First-principles data

We ran r²SCAN on the PtSi(010)/Cl/PtSi(010) sandwich (MnP-type PtSi, 7.5 Cl atoms per nm²) (layers listed bottom to top, close-packed directions aligned) (remark: this method missed its lab check; an idealized interface; the parted faces rebuild; a lower structure may exist) and found that its work of separation (at the weakest cut) is 0.32 J/m².

We ran r²SCAN on the (11-27) twin in WC-type TaN (remark: not checked against measurements) and found that its work of separation is 4.18 J/m².